{"compound": "TaW2Sn", "space_group": "Ama2", "method": "r²SCAN", "density ρ [g/cm^3]": 16.06, "mean nearest-neighbor separation [Å]": 2.655, "cell parameter a [Å]": 5.168, "lattice constant b [Å]": 7.311, "c lattice constant [Å]": 7.304, "mean separation ⟨d⟩ between tungsten and its 14 closest neighbors [Å]": 3.002}
{"compound": "Al5Cu (101)", "space_group": "P4/mmm, no. 123", "system": "13.6 Å film", "method": "PBEsol+D3", "workfunction [eV]": 4.03}
{"compound": "ordered In0.5Al0.5Sb", "space_group": "Cm, no. 8", "system": "point defect Pb_In, 1 in 9", "method": "r²SCAN", "cell parameter a [Å]": 6.373, "lattice constant b [Å]": 5.730, "c lattice constant [Å]": 6.355, "average distance from the impurity site to the 10 nearest atoms [Å]": 3.398, "relative change in volume per atom [%]": 0.995}
{"compound": "D03 Fe3Ge", "system": "point defect Ta_Fe (next to 4 Fe and 4 Ge), 1 in 24", "method": "r²SCAN+rVV10", "near-Fermi-level density of states (DOS, window half-width ≈ 0.4 eV) [states/eV per atom]": 0.687, "spin polarisation of the electronic states near the Fermi level [%]": -46.38, "net spin magnetisation per cell [μ_B]": 54.27, "maximum spin magnetic moment on a single atom [μ_B]": 2.816}
{"compound": "CaGa4O7", "space_group": "C2/c", "system": "Mo substituting for Ca, 1 in 4", "method": "GGA-PBEsol", "remark": "doubtful: the moment doesn't fit the electron count, so bands are partly filled on this k-mesh", "net spin magnetisation per cell [μ_B]": 3.778, "maximum spin magnetic moment on a single atom [μ_B]": 2.240}
{"compound": "AgMg4Sc3", "space_group": "P4/mmm, no. 123", "system": "point defect Hf_Sc (14-fold site), 1 in 12", "method": "MS-B86bl", "remark": "doubtful: it includes the strain energy of another functional's geometry", "substitution energy [eV]": 0.67}
{"compound": "Ga8RhSc2", "space_group": "P4/mmm, no. 123", "method": "MS-B86bl", "near-Fermi-level density of states (DOS, window half-width ≈ 0.4 eV) [states/eV per atom]": 0.326}
{"compound": "Ag8Cu", "space_group": "R-3, no. 148", "method": "r²SCAN", "calculated bandgap energy [eV]": 0.00}
{"compound": "BaF4Mg (010)", "space_group": "Cmc2_1, no. 36", "system": "7.3 Å film", "method": "GGA-PBEsol", "EA [eV]": 1.54}
{"compound": "Cd2In3MgSc6", "space_group": "C2/m, no. 12", "method": "LDA", "remark": "doubtful: it includes the strain energy of another functional's geometry", "mixing energy relative to MgSc2In and CdSc2In in the P4/mmm structure [meV/atom]": 0.551}
{"compound": "Sr4Pd4Au4As4BiSb3", "space_group": "I4mm", "method": "r²SCAN+SOC", "calculated bandgap energy [eV]": 0.00}
{"compound": "BiS4SbSc2", "space_group": "C2, no. 5", "method": "vdW-DF-C09", "near-Fermi-level density of states (DOS, window half-width ≈ 0.4 eV) [states/eV per atom]": 0.154}